{"compound": "amorphous In-Ga-Zn oxide (In:Ga:Zn = 1:2:1)", "system": "O atom (bonded to 1 In and 2 Ga; 3.90 Å from the defect) at an O vacancy holding one H (charge -1; as H on metal; the missing O was bonded to 1 Ga and 3 Zn; nearest metals Zn at 1.7 Å, Zn at 1.8 Å, Zn at 2.3 Å, Ga at 2.8 Å and In at 3.5 Å)", "method": "r²SCAN", "remark": "not checked against measurements; a learned potential made the glass; metals trap two of the electrons, and in HSE06 such forms are almost never as stable as charge +1; without the cell's charged background, about 0.2 eV higher per unit of positive charge; with the core hole its sign may differ", "initial-state O 1s binding-energy shift (relative to its element's mean in the defect-free film) [eV]": -0.10, "initial-state O 1s binding-energy shift (relative to the same atom without the defect) [eV]": 0.10}
{"compound": "low-density a-InGaZnO4 (ρ = 5.24 g/cm³)", "system": "O atom (bonded to 1 In, 1 Ga and 1 Zn; to 1 In, 1 Ga and 2 Zn without the defect; 2.56 Å from the defect) at an O vacancy holding two H (charge +2; as one H on metal and a hydroxyl; the missing O was bonded to 2 Ga and 2 Zn; nearest metals Ga at 1.8 Å, Ga at 1.9 Å, Zn at 2.6 Å, Zn at 3.4 Å and Zn at 3.6 Å)", "method": "r²SCAN", "remark": "not checked against measurements; a learned potential made the glass; includes a lasting rearrangement of the glass; without the cell's charged background, about 0.2 eV higher per unit of positive charge; with the core hole its sign may differ", "initial-state O 1s binding-energy shift (relative to its element's mean in the defect-free film) [eV]": -0.39, "initial-state O 1s binding-energy shift (relative to the same atom without the defect) [eV]": -0.29}